{"formula": "Ta3Pt", "sg": "Cmmm", "case": "at 8 GPa", "xc": "MGGAC", "electronic density of states near the Fermi level (within about 0.2 eV) [states/eV per atom]": 0.890, "average Fermi velocity [10⁵ m/s]": 4.165}
{"formula": "C5Nb6S", "sg": "#162", "xc": "SevenNet-0 (machine-learned potential)", "V/N [A^3/atom]": 12}
{"formula": "Cu5Rh", "sg": "#12", "xc": "LAK", "remark": "doubtful: it includes the strain energy of another functional's geometry", "ΔE_f [eV per atom]": 0.0}
{"formula": "Zr4Pd4In2BiSb", "sg": "I-4", "case": "+1% biaxial strain in the (001) plane", "xc": "DFT (PBEsol)", "V/N [A^3/atom]": 21}
{"formula": "CuGeP2", "sg": "Fdd2", "xc": "SevenNet-0 (machine-learned potential)", "V/N [A^3/atom]": 19}
{"formula": "Pt2S4Se2Zr", "sg": "#156", "xc": "HSE06+BSE", "median photon energy hν for optical transitions [eV]": 2.626}
{"formula": "C18H10Cl2", "sg": "#2", "case": "4 GPa", "xc": "HSE06+D3(BJ)", "calculated minimum direct band gap [eV]": 1.493, "hole effective mass m_h* harmonically averaged over directions [m₀]": 1.818}
{"formula": "In2SSe", "sg": "#11", "xc": "DFT-LDA", "ΔE_f [eV per atom]": -0.5}